GaAs (space group No. 216), CTB on (111), rotational twin, p-type, carrier concentration 10×10^20 cm^-3 by HSE06 on r²SCAN geometries (remark: not checked against measurements; the cell has little or no gap) => fault energy per unit area 20.0 mJ/m²
c-Si, substitutional iridium dopant, charge 0, spin 1/2, about C3v symmetry, nucleus: Si with 4 Si at 2.35 to 2.36 Å, 5.86 Å from the atom with the most spin, mean of 3 alike by PBEsol on HSE06 geometries (remark: the isotropic part lacks core polarization) => isotropic HFCC of ²⁹Si -19.8 MHz, anisotropic ²⁹Si hyperfine constant b (A∥ = a + 2b) -2.98 MHz
gaseous Ge(CH2SiMe3)Cl3, name: trichloro(trimethylsilylmethyl)germane by ωB97X-D3(BJ) => zero-point vibrational energy (ZPVE) 3.923 eV
an extra F atom in amorphous TaN, in one cell, at the most stable site, with nearby atoms Ta 2.16, Ta 2.25, Ta 2.39, N 2.44, N 2.47 Å away by r2SCAN (remark: a learned potential made the glass) => ω_min of the three F vibrational modes in the frozen-host approximation 252 cm-1, rigid-host ν_vib(F) for the middle of the three modes 286 cm-1, wavenumber of the highest of three localised fluorine modes in a rigid host 416 cm-1
bare Ru(0001), reaction [C2H5O]* + Ru(tmm)(CO)3 → [C2H5O]Ru(tmm)(CO)2* + CO (Ru(tmm)(CO)3 = tricarbonyl(trimethylenemethane)ruthenium) at a full inhibitor layer of ethanol (bound by EtOH → C2H5O* + ½ H2; 5.7 per nm²), less one molecule per cell,, 1.57 nm² cell by r²SCAN+rVV10 (remark: not checked against measurements) => reaction energy from the separated reactants to the adsorbed products -1.33 eV, ΔE_rxn (separated reactants → separated products) -0.70 eV
an adlayer of atomic B on Co(0001), 0.85 nm² cell by optB88-vdW//rev-vdW-DF2 (remark: not checked against measurements; the surface itself rearranges; lies above a mixture of thinner and denser layers in rev-vdW-DF2) => average formation energy per adsorbate at a coverage of 16.5 nm⁻², relative to gas-phase BH3 and H2 -0.95 eV, average formation energy per adsorbate at a coverage of 18.8 nm⁻², relative to gas-phase BH3 and H2 -0.95 eV
gas-phase dissociative ionization e⁻ + Ru(chd)(CO)2 → Ru(chd)(CO) + CO⁺ + 2 e⁻, chd: 1,3-cyclohexadiene by B2GP-PLYP-D3(BJ)//ωB97X-D3(BJ) (remark: not checked against measurements) => Eth (thermochemical, 0 K) 16.06 eV
(Al + Ta)-doped rutile TiO2 (8-f.u. cell, Ti sites substituted with 1 Al and 1 Ta), lowest-energy configuration found, (110) film under 0% biaxial strain, space group Cm, ideal rutile axes with a ≤ b by PBEsol on r²SCAN+rVV10 geometries (remark: this method missed its lab check; for one orientation of the dopants) => high-frequency dielectric constant along a 6.50, electronic dielectric constant ε∞ along b 6.50, ε∞ (E ∥ c) 7.51
the second transition state in the aqueous cleavage of the Si-O bond of Si(OH)2F-OSiH3 (a cluster model of SiO2) by H2SO4, 3 further explicit waters, etchant at 1 mol/L, its parts already together, associative path; at this point: H transfer by ωB97M-V/SMD//B3LYP-D4 => WBI(Si–O_leaving) 0.46, intrinsic atomic orbital (IAO) charge on the Si center 1.93 e, q_IAO(leaving O) -0.93 e
gas-phase ion-pair formation e⁻ + HMe-amd → CH3NHC(CH3)NCH2⁺ + H⁻ + e⁻, parent molecule: N,N'-dimethylacetamidine by r²SCAN-D4//ωB97X-D3(BJ) (remark: not checked against measurements) => Eth (thermochemical, 0 K) 8.56 eV
reaction HfCl3(OCH2CF3)(g) → HfCl3(g) + OCH2CF3(g) by B2GP-PLYP-D3(BJ)//ωB97X-D3(BJ) (remark: not checked against measurements) => BDE(0 K) 5.50 eV
surface reaction cyclo[CH(CH3)CH2CH2CH2CH2](ads) → cyclo[C(CH3)CH2CH2CH2CH2](ads) + H(ads) on PtSi(011) (Si termination, b < a < c setting) by rev-vdW-DF2 (remark: this method missed its lab check; further bonds break past the saddle) => activation barrier relative to the adsorbed reactant 1.00 eV, apparent activation barrier, referenced to the gas-phase reactant 0.48 eV
pristine Mo(110), reaction BuCCH → C6H9* + H* (by C-H scission; BuCCH = 1-hexyne), surface cell area 1.12 nm² by r²SCAN+rVV10 => Bader net atomic charge of the reacting C at the saddle point -0.83 e, Bader net atomic charge of the reacting H at the saddle point -0.11 e
slab model of the monoclinic Hf0.5Zr0.5O2 (-101) surface (P21/c, free-standing, 8 cation layers), interleaved Hf and Zr planes, top and bottom surfaces each with 1 NH3 adsorbed per 35 Å² cell by LDA on r²SCAN+rVV10 geometries (remark: not checked against measurements; sensitive to the arrangement of H) => size of the vacuum-level shift from one face to the other 0.00 eV
SiHI3* -> SiHI2* + I* on IrSi(011) with Si termination, in the b < a < c setting by RPBE//rev-vdW-DF2 (remark: it probably has a faster way to split; a reactant or product has no intact minimum) => apparent activation barrier, referenced to the gas-phase reactant 0.78 eV
amorphous Si3N4, surface groups: 4.3 NH2/nm² + 4.3 NH/nm², reaction Mo(PhEt)2 → Mo(PhEt)* + PhEt (Mo(PhEt)2 = bis(ethylbenzene)molybdenum) at a full inhibitor layer of acetic acid (bound by AcOH + NH2* → C2H3O2* + NH3; 4.3 per nm²), less one molecule per cell,, surface cell area 1.16 nm² by rev-vdW-DF2//r²SCAN+rVV10 (remark: not checked against measurements; from a constrained structure, not a true saddle; its edge-sharing tetrahedra may be unusually reactive; one patch of a glass that a learned potential made; the slab has a lower form; the true top may be higher) => ΔE‡ relative to the separated reactants 1.04 eV, surface reaction barrier starting from the adsorbed state 1.94 eV, ΔETS = ETS(with inhibitor) − ETS(without inhibitor), best site on each surface 0.15 eV
gas-phase reaction In(OtBu)3 + H2O → In(OH)(OtBu)2 + tBuOH by transition-state theory on ωB97M-V//PBE0-D3(BJ) (remark: not checked against measurements; the saddle lies below the separated products; the reactants first form a complex; the barrier from the reactants' complex may be much higher) => lg(k′/s⁻¹) at 400 °C and 100 Pa coreactant partial pressure, pseudo-first-order 6.5
wurtzite GaN (space group P63mc), N on Ga's site, charge +2, Cs symmetry by r2SCAN => minimum N-N bond distance at the defect site 1.305 Å, net spin magnetic moment 0 μ_B
Cu substituting for one Si atom at a depth of 5.6 Å in Si-terminated ZrSi2(021), axes c < a < b by RPBE on rescaled rev-vdW-DF2 geometries (remark: the same calculation in rev-vdW-DF2 missed its lab check on pure metals; run without spin, though it may be magnetic) => substitution energy of Cu for Si relative to bulk Cu and bulk Si 0.87 eV
amorphous phase of In-Ga-Zn-O with 4:1:1 cation stoichiometry, O atom (bonded to 3 In; 3.09 Å from the defect) at an O vacancy holding two H (charge 0; as two H on metals; the missing O was bonded to 3 In and 1 Zn; nearest metals In at 2.1 Å, In at 2.1 Å, In at 2.1 Å, In at 3.3 Å and In at 3.8 Å) by HSE06 on r²SCAN geometries (remark: such values missed their lab check; a learned potential made the glass; includes a lasting rearrangement of the glass) => ¹⁷O quadrupolar coupling constant C_Q 2.87 MHz
alpha-Al2O3, phosphorus substituting for aluminum, -1 charge state, S = 1/2, symmetry close to C3 by DD-PBE0 on HSE06 geometries => total aluminum spin population 0.02 electrons, total oxygen spin population 0.30 electrons, total phosphorus spin population 0.69 electrons
reaction Ni(CH2CHCH2)(Cp)* → Ni(CH2CHCH2)* + (Cp)* on Si-terminated NiSi2(111) by RPBE//rev-vdW-DF2 (remark: this method puts whole depositions too far uphill) => ΔrE for separately adsorbed species -1.20 eV
amorphous HfO2 with 6.7 OH per nm², C atom (bonded to O and 2 C) of intact adsorbed hexafluoroacetylacetone (enol), coverage 0.84 per nm² by PBEsol ΔSCF on r²SCAN+rVV10 geometries (remark: its lab check passed, but had no case like this; one small patch, and a learned potential made the glass; at best metastable, as a reacted form is lower; a bond of the surface opens) => EB(C 1s) (adsorbate-free surface E_vac = 0, calibrated to one experimental line) 291.77 eV
intermediate in the gas-phase formation of RuHCl(CO)3 and BH2Cl from RuCl2(CO)3 and BH3 via ligand exchange, singlet, both breaking and forming bonds present by ωB97X-D3(BJ) => interatomic distance R(Ru-Cl) for the bond cleaved during the reaction 2.40 Å, Mayer bond order of the reaction's scissile Ru–Cl bond 0.52, interatomic distance R(B-H) for the bond cleaved during the reaction 1.37 Å, Mayer bond order of the reaction's scissile B–H bond 0.49, Ru-H bond distance (bond that forms during the reaction) 1.72 Å, Mayer bond order for the ruthenium–hydrogen bond established in the course of the reaction 0.43
single Cu adatom on the W_0.75Pt_0.25 top layer of W(110) by r²SCAN+rVV10 (remark: the added element's arrangement is assumed) => minimum adatom–W distance in the ground-state adsorption geometry 2.47 Å, zad − z_top(clean) at the lowest-energy site 1.75 Å, Bader charge at the lowest-energy site -0.11 e, size of the adatom's Hirshfeld spin moment at its lowest-energy binding site 0.00 μ_B
substitutional Ta at a site 2.2 Å below the Ir(111) surface by BEEF-vdW on rescaled rev-vdW-DF2 geometries (remark: the same calculation in rev-vdW-DF2 missed its lab check on pure metals) => substitution energy of Ta for Ir relative to bulk Ta and bulk Ir -2.84 eV, segregation energy E_seg with respect to the same type of site at a depth of 4.4 Å (negative if this site is favoured) -0.62 eV
Cu (space group No. 225), silicon atoms randomly occupying copper lattice sites, 12.0 defects per 100 lattice sites, static lattice, directionally averaged by LDA + Kubo-Greenwood on PBEsol geometries (remark: not checked against measurements) => residual electrical resistivity 26.7 μΩ-cm, residual resistivity per unit defect concentration 2.2 μΩ cm per % of sites
amorphous phase of In-Ga-Zn-O with 2:1:2 cation stoichiometry, O atom (bonded to 1 In and 3 Zn; 3.15 Å from the defect) at an O vacancy holding one H (charge +1; as H on metal; the missing O was bonded to 3 In and 1 Zn; nearest metals Zn at 1.8 Å, In at 2.2 Å, In at 2.4 Å, In at 2.6 Å and In at 3.2 Å) by r2SCAN (remark: not checked against measurements; a learned potential made the glass; without the cell's charged background, about 0.2 eV higher per unit of positive charge; with the core hole its sign may differ) => initial-state ΔBE(O 1s) vs. the O mean in the defect-free film 0.24 eV, O 1s binding energy shift in the initial-state approximation, relative to the same atom without the defect 0.09 eV
amorphous In-Zn oxide (In:Zn = 1:3), O vacancy (charge +1; the missing O was bonded to 1 In and 3 Zn; nearest metals Zn at 1.9 Å, Zn at 1.9 Å, Zn at 2.5 Å, In at 2.6 Å and In at 3.3 Å) by r2SCAN (remark: not checked against measurements; a learned potential made the glass; it may ionize in a larger cell; this form is never the stable one in HSE06) => rms width of the whole ESR spectrum from In, Ga and H hyperfine coupling 19.5 mT, square root of the second central moment of the full EPR spectrum due to In, Ga and H hyperfine interactions without the nucleus contributing most 17.0 mT, unpaired-spin participation ratio relative to the cell size (about 150 atoms) 0.108
CH3CCC on Co/Si-terminated CoSi2(110) by RPBE//rev-vdW-DF2 (remark: the same calculation in rev-vdW-DF2 missed its lab check) => ΔE_form (ref. CH4(g) and H2(g)) 6.08 eV
GaAl7N8 (space group Cm), interstitial Mg, an ordered alloy, in the growth that favours it most, with chemical potentials relative to the elements of -0.67 eV for Mg by r²SCAN with HSE06 band edges (remark: a lower state may be missing; not checked against measurements) => formation energy in the +2 charge state with the Fermi level at the valence band maximum -0.38 eV, formation energy in the 0 charge state with the Fermi level at the valence band maximum 8.28 eV, E_form (EF at midgap) 4.85 eV
amorphous InZnO_x (In/Zn = 2/1), In atom (bonded to 5 O at 2.05 to 2.23 Å), melt-quench model no. 2, without defects by r2SCAN (remark: such values missed their lab check, which had only other elements; a learned potential made the glass; the sign means little, as η is near 1) => indium-115 quadrupolar coupling C_Q -138 MHz, asymmetry parameter η of the electric field gradient tensor 0.93